compound  system  functional  remark  ⁶⁷Zn NQCC (C_Q) [MHz]  EFG asymmetry parameter η
reduced-density amorphous InGaZnO₄ (ρ = 5.53 g cm⁻³)  Zn atom (bonded to 4 O; 2.78 Å from the defect) at an O vacancy (charge +2; the missing O was bonded to 1 In and 3 Zn; nearest metals Zn at 2.1 Å, In at 2.2 Å, Zn at 2.7 Å, Zn at 2.8 Å and Ga at 3.3 Å)  r2SCAN  such values missed their lab check; a learned potential made the glass  17.9  0.36